Calculated properties

Hf₄NiSn intermetallic in #124 was studied in SevenNet-0 (machine-learned potential), where its Voigt–Reuss–Hill shear modulus equals 19.87 GPa, its polycrystalline Young's modulus (Hill) equals 56.18 GPa, its C11 equals 133.1 GPa, its C12 equals 106.3 GPa, its C13 equals 90.80 GPa and its C33 equals 134.6 GPa. The neutral point defect V(O) (site 4 of 4) in tungsten titanium iridium oxide WTi₂IrO₈ in #35 (24-atom cell, from the pure elements) was studied in SCAN+rVV10 (remark: doubtful: it includes the strain energy of another functional's geometry), where its E_form equals 4.86 eV. Within DFT-PBEsol, FeZn₂Al₆ intermetallic in #157 is found to have a mean density of states in a window of roughly ±0.4 eV centred on EF of 0.432 states/eV per atom. Within rVV10, a sheet of tin platinum sulfide Sn₂PtS₆ in #12 (1 layer) is found to have a calculated energy gap of 1.41 eV.